First-principles data

Task: estimate the WC result for cubic barium zirconate (Pm-3m).
Answer: calculated direct gap Eg,dir 3.363 eV
In experiments on it, the smallest direct gap is 5.3 eV (cubic perovskite, Gamma-Gamma).